LAK on r2SCAN geometries run on InGaZnO4 in the amorphous state, O atom (bonded to 2 Ga and 1 Zn; 2.84 Å from the defect) at an O vacancy holding one H (charge +1; as H on metal; the missing O was bonded to 2 Ga and 1 Zn; nearest metals Ga at 1.9 Å, Zn at 2.4 Å, Ga at 2.9 Å, Ga at 3.0 Å and In at 3.5 Å) (remark: such values missed their lab check; a learned potential made the glass) finished: C_Q(¹⁷O) = 5.23 MHz